Calculated properties

Formula	Symmetry	Theory	Result
LiMgVO4	Cmcm, No. 63	r2SCAN+rVV10	calculated density 3.27 g/cm3; energy relative to competing phases -5 meV per atom; cohesive energy 5.59 eV/atom
U4NbN5	I4/m	r²SCAN	calculated density 13.52 g/cm3; energy relative to competing phases 51 meV per atom; cohesive energy 6.69 eV/atom; DOS at the Fermi level 0.84 per eV per atom